First-principles data

Q: What does DFT (r2SCAN) give for Ba₂Pd [Pnnm, No. 58]?
A: The N_5d(E_F) of Ba in states/(eV·Ba atom) is 0.33 and the N_4d(E_F) of Pd in states/(eV·Pd atom) is 0.027.

Task: estimate the DFT (r2SCAN) result for YIrB [P6̄m2, No. 187].
Answer: absorption cross section per unit volume of a small sphere in water from 400 to 700 nm 16 μm²/μm³ and absorption cross section per unit volume of a small sphere in water from 700 to 1350 nm 7.7 μm²/μm³